1. dicalcium manganate (Ca2MnO4) (space group I4_1/acd, #142), (1 1 0) slab, top layer O, then Ca4Mn2O6, from the bulk band edges: r2SCAN+U ionization potential (IP) 5.37 eV
2. Rb2ZrMo3O12 (1 1 0) surface (space group C2/c, #15), top layer O (out of RbMoO), then 2 O, RbMo (out of RbMoO) and RbO, from the bulk band edges: HSE06 ionization potential (IP) 8.81 eV
3. Ir3Si5 (0 1 0) surface (space group P2_1/c, #14), top layer half a layer of Ir2Si2, then Si, 2 Ir, Si, Si, 2 Si, 2 Ir, Si, Si, Ir, 2 Si, 2 Si, Ir, Si, Si, 2 Ir, 2 Si, Si, Si, 2 Ir, Si, Ir2Si2 and Si, from the bulk band edges: r2SCAN ionization potential (IP) 4.83 eV
4. TeSe2 (1 1 1) surface (space group C2/m, #12), top layer TeSe2, then TeSe2, from the bulk band edges: r2SCAN+rVV10 ionization potential (IP) 5.06 eV
5. Ba2P7Cl (0 1 0) surface (space group P2_1/m, #11), top layer half a layer of P, then P, Ba2P3Cl, P, 2 P and P, from the bulk band edges: HSE06 ionization potential (IP) 5.10 eV
6. MgZnSn2As4 (0 0 1) surface (space group I-4, #82), top layer half a layer of As, then ZnSn, from the bulk band edges: HSE06 ionization potential (IP) 5.40 eV
7. Ce3Si2S8Br (space group C2/c), (110) surface, ending in half a plane of Br over Ce, from the bulk band edges: r2SCAN ionization potential (IP) 5.32 eV
8. C13H14Cl2N2Zn (1 0 -1) surface (space group P2_1/m, #11), top layer 2 H, then 2 H (out of C3H4Cl), Cl, 2 C, C3H2Cl (out of C3H4Cl), ZnC2H2, C2H, H, 2 C and C2N2H4, from the bulk band edges: r2SCAN+rVV10 ionization potential (IP) 7.14 eV